Simulation summary

r²SCAN predicts that ReYN3 in Pnma has a mass per unit volume of 9.18 g/cm3, an energy relative to the most stable decomposition products of -74 meV per atom, an E_coh per atom of 6.10 eV/atom and an electronic density of states at the Fermi level N(E_F) of 0.25 per eV per atom.
r²SCAN gives Sc2ZrCo in Cmcm a mass per unit volume of 4.95 g/cm3, an energy relative to the most stable decomposition products of 52 meV per atom, an E_coh per atom of 4.74 eV/atom and an electronic density of states at the Fermi level N(E_F) of 0.81 per eV per atom.
r²SCAN gives FeTlO2 in P63mc a maximum local moment m_max of 3.54 Bohr magnetons, a saturation magnetic polarisation J_s of 0.00 T and a lowest energy among non-FM spin configurations, referenced to FM of -339.4 meV per magnetic atom.
r²SCAN+U predicts that Cu2SiO4 in Fddd has a B_0 of 108 GPa.
r²SCAN+U gives NbFeNi2O6 in R3 a B_0 of 192 GPa.
r²SCAN gives Sn2MgY3 in Cmcm a net magnetization of 0.13 μB per atom.
r²SCAN+rVV10 gives Bi2Sn in R-3m a G of 18 GPa and a tensile modulus of 45 GPa.
r²SCAN+U gives TaCoNaO4 in P1 a calculated electronic band gap of 2.74 eV.
r²SCAN gives Ge2Si3Se5 in P-1 a net magnetization of 0.00 μB per atom.
HSE gives SrNaAs in P4/nmm a calculated electronic band gap of 1.39 eV.
r²SCAN+U gives V2NiO4 in Imma a mass per unit volume of 5.05 g/cm3 and an energy relative to the most stable decomposition products of 41 meV per atom.
B3LYP gives Dy2Ti2O7 in C2/m (remark: 4f moments left out) a net magnetization of 0.00 μB per atom.
r²SCAN gives Be3Ru in Pm-3m a net magnetization of 0.00 μB per atom.
r²SCAN+U predicts that Fe4Si5O44P11 in P1 has a calculated minimum direct energy gap of 0.84 eV.
r²SCAN predicts that NaIO3 in R3c has a G of 21 GPa and a tensile modulus of 52 GPa.
r²SCAN predicts that AgMg2P2O8 in P21/c has an E_form of -2.35 eV/atom.
r²SCAN gives Ru3ScGe in Pnma an E_form of -0.46 eV/atom.
GGA-PBEsol gives the (10-11) surface of Cr2GeC in P63/mmc (no spin) a surface energy γ of 2.05 J/m2.
r²SCAN gives W4Zn3 in Fmmm a net magnetization of 0.00 μB per atom.
r²SCAN+rVV10 gives Ni3VP3 in Pmn21 a mass per unit volume of 6.23 g/cm3, an energy relative to the most stable decomposition products of 77 meV per atom, an E_coh per atom of 4.90 eV/atom and an electronic density of states at the Fermi level N(E_F) of 0.49 per eV per atom.
r²SCAN predicts that Co2KTe2 in Cmcm has an E_form of -0.38 eV/atom.
r²SCAN predicts that ZrSi3 in Cmcm has a volume of 16.6 Å³ per atom.
r²SCAN gives Zn2HfGeO6 in P21/c an E_form of -2.31 eV/atom.
r²SCAN gives CsAgI2 in I4/mcm a calculated minimum direct energy gap of 3.15 eV.
G0W0@HSE06 with spin-orbit coupling predicts that CdSnSb2 in I-42d (start: HSE06) has a G0W0 class margin of 0.04 eV and an E_inv (G0W0, negative for inverted bands) of -0.04 eV.
r²SCAN predicts that InY2Li3F12 in P2/c has a B_0 of 69 GPa.
r²SCAN gives Ga3Zn2Ge5 in P-42m an E_form of 0.14 eV/atom.
HSE predicts that CoLiPO4 in Cc has a Li-induced volumetric strain with respect to the empty framework of -11.7 %, an average voltage for full Li extraction of 4.35 V, a mean Li–host binding energy of 4.35 eV, a calculated band gap after complete Li removal of 3.06 eV, an energy above competing phases after complete Li removal of 35 meV per atom and a theoretical specific energy as a cathode material for lithium batteries of 725 Wh/kg.
r²SCAN gives VWCu2 in P21/m (remark: the magnetic order is undecided) a net magnetization of 0.04 μB per atom.
r²SCAN gives the (11-2) surface of Sc2PdGe in P21/m a work function of 4.01 eV.
r²SCAN predicts that the (100) surface plane of KRb2P in F-43m has a work function of 1.81 eV.
r²SCAN+U gives CuTmO3 in Pnma a G of 90 GPa and a tensile modulus of 235 GPa.